First-principles data

rhombohedral ordered In₀.₂₅Al₀.₇₅As₀.₅Sb₀.₅ in R3m, at 1.5 GPa | HSE | frequency of the lowest Γ-point optical mode (negative values denote imaginary frequencies): 42.14 cm^-1
SrAgSi3 in I4mm, +1.2% biaxial strain in the (110) plane | PET-MAD-S 1.6 (machine-learned potential) | frequency of the lowest Γ-point optical mode (negative values denote imaginary frequencies): 89.56 cm^-1